Calculated properties

| Formula | Symmetry | Case | Theory | Remark | Result |
|---|---|---|---|---|---|
| Hf2S | P63/mmc | (11-20) surface, 10.0 Å film | r²SCAN+SOC | - | E$_{vac}$ − E$_{F}$ 3.40 eV |
| Mg$_{4}$GaSn$_{5}$(110) slab | No. 123 | 9.4 Å thick film | HSE06 | - | E$_{vac}$ − E$_{F}$ 3.97 eV |
| SnZnO$_{2}$(001) slab | No. 2 | 22.2 Å thick film | PBEsol | - | calculated lowest direct band-gap energy E$_{dir}$ 1.627 eV |
| Mo$_{2}$VSe$_{2}$Te$_{4}$ | No. 156 | neutral Se-site vacancy (site 2 of 2), 36 atoms/cell | HSE06 | doubtful: the moment doesn't fit the electron count, so bands are partly filled on this k-mesh | total magnetic moment per cell 6.5 μ_B; maximum local spin moment 1.803 μ_B; calculated occupied-unoccupied gap 0.000 eV |
| AuAg$_{2}$S$_{2}$ | No. 139 | N substituting for S, sublattice concentration 1/10 | HSE06+D3(BJ) | - | density of states within about 0.4 eV of the Fermi energy 0.209 states/eV per atom |
| Ti$_{4}$In$_{2}$C(001) slab | No. 141 | 6.4 Å thick film | MS-B86bl | - | E$_{vac}$ − E$_{F}$ 3.75 eV |
| LiF$_{2}$H(10-10) slab | No. 166 | 4.3 Å thick film | PBEsol | - | surface energy γ 0.60 J m⁻² |
| MgLa2GeO6 | R-3 | - | HSEsol | - | calculated largest eigenvalue gap in the neighborhood of the Fermi level 6.016 eV; calculated occupied-unoccupied gap 6.016 eV |
| ZnTiO3 | Cmc21 | (010) surface, 13.7 Å film | r²SCAN | - | ionization potential 6.45 eV |
| LiNbO3-type ZnGeO$_{3}$ | - | B substituting for Ge, sublattice concentration 1/8 | SevenNet-l3i5 (machine-learned potential) | - | substitution energy 0.05 eV |
| BaMgBiH | P4/nmm | (101) surface, 8.4 Å film | PBEsol | - | CBM depth below vacuum 3.39 eV |
| KLi2AsBr6 | R-3 | (11-20) surface, 13.4 Å film | PBEsol+D3 | doubtful: it includes the strain energy of another functional's geometry | surface energy γ 0.31 J m⁻² |
| Ca3MnGa3Ge2 | - | (10-10) film, about 12 Å thick (on the ordered crystal's own axes), with Y for the outermost Ca | r²SCAN | - | E$_{vac}$ − E$_{F}$ 3.07 eV |
| BeHgS$_{2}$ | No. 115 | Al substituting for Be, sublattice concentration 1/8 | LDA | doubtful: it includes the strain energy of another functional's geometry | substitution energy 0.73 eV |
| MgHg$_{2}$S$_{3}$(010) slab | No. 44 | 6.1 Å thick film | PBEsol | - | CBM depth below vacuum 4.42 eV |
| SnZrCl$_{6}$ | No. 148 | - | HISS | - | calculated largest eigenvalue gap in the neighborhood of the Fermi level 3.764 eV; calculated occupied-unoccupied gap 3.764 eV |
| Nb5C2 | C2/c | - | TASK | - | calculated band gap 0.00 eV |
| SiSn | No. 82 | Co substituting for Si (next to 4 Si), sublattice concentration 1/15 | r²SCAN | - | total magnetic moment per cell 1 μ_B; maximum local spin moment 0.978 μ_B |
| Ag$_{3}$Zn$_{4}$Al$_{4}$ | No. 2 | neutral interstitial H atom, 33-atom simulation cell, with respect to the elemental phases | optB88-vdW | doubtful: it includes the strain energy of another functional's geometry | E$_{f}$ 0.67 eV |
| C-type Y$_{2}$O$_{3}$ | - | Sn substituting for Y (site 1 of 2), sublattice concentration 1/16 | HSE06 | doubtful: it includes the strain energy of another functional's geometry | substitution energy 7.09 eV |
| WRhPtNi(100) slab | No. 119 | 9.5 Å thick film | HSE06 | - | E$_{vac}$ − E$_{F}$ 5.05 eV |
| UPd5Al2 | #69 | neutral V_Al, 32-atom cell | PBEsol | - | density of states within about 0.4 eV of the Fermi energy 1.061 states/eV per atom; spin polarization near E$_{F}$ 72.65 %; total magnetic moment per cell 7.821 μ_B; maximum local spin moment 1.791 μ_B |
| MoRh$_{3}$Zn$_{2}$ | No. 123 | - | PBEsol | - | lowest zone-centre optic mode frequency (negative when imaginary) 102.6 cm^-1 |
| Mo3Ir | Pm-3n | Ce substituting for Mo, 1 in 24 | r²SCAN | - | unit-cell edge length a 4.999 Å; ⟨d$_{NN}$⟩ (dopant site, 14-fold coordination) 2.979 Å; change in average atomic volume 1.917 % |
| CuInTe2 | I-42d | Br substituting for Te, 1 in 16 | r²SCAN | - | unit-cell edge length a 6.251 Å; c-axis length 12.52 Å; ⟨d$_{NN}$⟩ (dopant site, 4-fold coordination) 2.837 Å; change in average atomic volume 0.790 % |
| In2Ga4SeS5 | Cm | - | LDA | doubtful: it includes the strain energy of another functional's geometry | formation energy per atom -0.66 eV per atom |
| La$_{3}$Pt$_{2}$NiZn$_{3}$ | No. 189 | neutral Pt-site vacancy, 27-atom simulation cell, with respect to the elemental phases | r²SCAN+rVV10+SOC | doubtful: it includes the strain energy of another functional's geometry | E$_{f}$ 2.18 eV |
| MgCu$_{5}$ | No. 155 | - | HSE06 | - | density of states within about 0.4 eV of the Fermi energy 0.242 states/eV per atom |
| SrCdH$_{4}$F$_{8}$ | No. 22 | - | TPSSh | - | optical absorption threshold at 10 per micron 8.110 eV; 589 nm reflectivity 2.838 %; 589 nm refractive index 1.405; k (589 nm) 0.000; 193 nm refractive index 1.497; k (193 nm) 0.000 |
| Sc$_{4}$Au$_{2}$CuGa(11-20) slab | No. 166 | 9.4 Å thick film | r²SCAN | - | E$_{vac}$ − E$_{F}$ 3.71 eV |
| Y$_{2}$Cu$_{2}$Ga(110) slab | No. 65 | 11.6 Å thick film | HSE06 | - | calculated band gap 0.00 eV |
| La$_{3}$CrAl$_{3}$Ge$_{2}$(10-10) slab | No. 189 | 12.4 Å thick film | SevenNet-l3i5 (machine-learned potential) | - | surface energy γ 0.76 J m⁻² |